Simulation summary

Crystal  Symmetry  Case  Functional  Remark  Result
SnHgAg2Se2Te2  C2  -  PET-OMat-S (machine-learned potential)  -  volume 31.9 Å³ per atom
AlCd2AgSe4  P1  ordered, space group P1, 50% unlike pairs  HSEsol  doubtful: it includes the strain energy of another functional's geometry  energy per atom referenced to the Cm atomic arrangement 0.292 meV/atom
ZrMo2S4Te2  P-3m1  -  HSE06  -  computed E_gap 0.00 eV
CdZn5SSe5  P3m1  -2.4% uniaxial strain along [11-20], other dimensions held  HSE06  -  average nearest-neighbor distance ⟨dNN⟩ 2.436 Å; shortest bond length from Se to its first coordination sphere 2.451 Å; longest Se–neighbour distance in the first coordination sphere 2.638 Å
InHgAsSe  R3m  -  LDA  doubtful: it includes the strain energy of another functional's geometry  formation energy from the elements -0.21 eV atom⁻¹
ilmenite-type VCuO3  R-3  [0001] axis strained uniaxially by +1.5%  HSE06  -  computed E_gap 1.44 eV
ordered TiIn0.5Al0.5  P4/mmm  (100) plane strained biaxially by -1.6%  r2SCAN  -  density of states N(E) averaged over approximately EF ± 0.2 eV 0.754 states/eV per atom; average vF 3.311 10⁵ m/s; strain energy 7.104 meV/atom; mean in-plane normal stress in the tension-positive convention -3.986 GPa
AlIrNbLi  P-42m  (100) plane strained biaxially by +0.8%  HSE06  -  computed E_gap 0.00 eV
Co3Mo2  R-3m  -  PET-OMat-S (machine-learned potential)  without LO-TO splitting  highest-frequency Γ mode without LO–TO splitting 245 1/cm
InCu2AgPd2  P3m1  -  r2SCAN  -  density of states N(E) averaged over approximately EF ± 0.2 eV 0.309 states/eV per atom
YIrSi3  I4mm  -  RPA@r2SCAN  doubtful: it includes the strain energy of another functional's geometry  formation energy from the elements -0.75 eV atom⁻¹
AuGaOS  P21/c  -  HSE06  -  threshold energy for strong absorption (10 per micrometer) 4.046 eV; optical reflectance for 589 nm light 16.73 %; RI at 589 nm 2.384; extinction coefficient k at 589 nm 0.000; RI at 193 nm 2.305; extinction coefficient k at 193 nm 1.660
CuPt4Ba2Ge3  P-4m2  -  PET-MAD-S 1.6 (machine-learned potential)  -  arithmetic mean of the Voigt and Reuss shear moduli 29.42 GPa; Young's modulus E in the Hill approximation 80.14 GPa; single-crystal elastic constant C11 152.2 GPa; single-crystal elastic constant C12 51.59 GPa; single-crystal elastic constant C13 84.17 GPa; single-crystal elastic constant C33 127.9 GPa
L12 Rh3Ti  -  -  r2SCAN  -  average vF 4.241 10⁵ m/s
Ag2HfTeO6  Fm-3m  -  TASK  -  effective mass of electrons 0.35 m0
Cs2Ca2H2Cl3F  Cmme  -  r2SCAN  -  effective mass of electrons 0.60 m0